Simulation summary

crystal  space group  functional  magnetic moment per atom [μB per atom]
barium calcium tungsten oxide (Ba7CaW8O32)  #82  B3LYP  0.00
iron nickel germanide (Fe2Ni8Ge)  #12  r2SCAN  0.95